{"compound": "Si(100)-(2×1), with one H on each dimer atom, after replacing 1.7 H per nm² by I", "system": "1.18 nm² cell", "method": "HSE06//r²SCAN+rVV10", "remark": "r2SCAN+rVV10 missed its lab check on level shifts", "modification-induced vacuum level shift, measured against the potential deep inside the slab [eV]": 0.38}
{"compound": "amorphous HfO₂ with an initial OH coverage of 6.7 nm⁻², after substitution of 6.7 OH/nm² by F", "system": "cell area 1.20 nm²", "method": "r²SCAN+rVV10", "remark": "a rebuilt layer, which a real surface needn't reach; one patch of a glass that a learned potential made", "modification-induced vacuum level shift, measured against the potential deep inside the slab [eV]": 2.00}